Calculated properties

a Pd1 Te2(001) slab (space group Pa3̄) (16.9 Å slab) was studied in MACE-MPA-0 (machine-learned potential), where its specific surface energy equals 0.20 J/m². a Co1 Cu1 Ni1(100) slab (space group Imm2) (3.7 Å slab) was studied in PET-OMat-S (machine-learned potential), where its specific surface energy equals 2.19 J/m². Within LAK, an ordered InAs₀.₄Sb₀.₆(100) slab (space group I4̄m2) (9.2 Å slab) (remark: doubtful: it includes the strain energy of another functional's geometry) is found to have a specific surface energy of 0.46 J/m². a Ni3 Te2(010) slab (space group P2₁/m) (11.5 Å slab) was studied in WC (remark: doubtful: it includes the strain energy of another functional's geometry), where its specific surface energy equals 1.03 J/m². The (11-20) surface of Hg2SeTe (space group P3m1) (8.8 Å film) was studied in RPBE+D3(BJ) (remark: doubtful: it includes the strain energy of another functional's geometry), where its specific surface energy equals 0.39 J/m². Within PBE, an Al1 In2 P3(112̄0) slab (space group P3m1) (8.1 Å slab) (remark: doubtful: it includes the strain energy of another functional's geometry) is found to have a specific surface energy of 0.61 J/m². a Se1 Ti1(101̄0) slab (space group P6₃/mmc) (5.8 Å slab) was studied in PBEsol, where its specific surface energy equals 0.83 J/m². Within r2SCAN, a C4 Si1(101̄1) slab (space group R3̄m) (9.5 Å slab) (remark: doubtful: it includes the strain energy of another functional's geometry) is found to have a specific surface energy of 2.47 J/m². The (001) surface of ZrOSe (space group P213) (11.6 Å film) was studied in r2SCAN, where its specific surface energy equals 1.27 J/m². Within r2SCAN, a La1 P2 Ru2(101) slab (space group I4/mmm) (7.6 Å slab) (remark: doubtful: it includes the strain energy of another functional's geometry) is found to have a specific surface energy of 1.62 J/m². Within PBEsol, a Ge1 Ir1 Pt1 Si1(100) slab (space group Pmn2₁) (5.4 Å slab) is found to have a specific surface energy of 1.90 J/m². Within LDA, a Cu3 Sc1(100) slab (space group I4/mmm) (7.9 Å slab) (remark: doubtful: it includes the strain energy of another functional's geometry) is found to have a specific surface energy of 1.71 J/m². Within SevenNet-0 (machine-learned potential), the (010) surface of PtNiSi2 (space group Pmc21) (22.9 Å film) is found to have a specific surface energy of 1.62 J/m². Within LDA, an Al2 Mg1(100) slab (space group Cmcm) (8.3 Å slab) (remark: doubtful: it includes the strain energy of another functional's geometry) is found to have a specific surface energy of 1.05 J/m². Within PET-MAD-S 1.6 (machine-learned potential), a rock salt BaO(001) slab (14.0 Å slab) is found to have a specific surface energy of 0.45 J/m². The (010) surface of MoFeAl6 (space group C2/m) (9.1 Å film) was studied in LDA (remark: doubtful: it includes the strain energy of another functional's geometry), where its specific surface energy equals 1.86 J/m².